compound & space group & case & method & result \\
\hline
Si2CGe & P3m1 & - & r2SCAN+D3(BJ) & D(E) averaged from about 0.4 eV below to about 0.4 eV above E$_{F}$ 0.159 states/eV per atom \\
Sn2Mo2S7Se & Pm & neutral Sn vacancy (next to 6 S), 24-atom cell, from the pure elements & PBE+D3(BJ) & ΔE$_{f}$ 1.8 eV \\
AlN$_{3}$ScY & C2/m & - & PET-OMat-S (machine-learned potential) & Hill shear modulus 95.91 GPa; aggregate Young's modulus Y (VRH) 243.8 GPa \\
CsInTe3 & P21/c & (010) surface, 19.9 Å film & HSE06@PBE & electron affinity χ 2.9 eV \\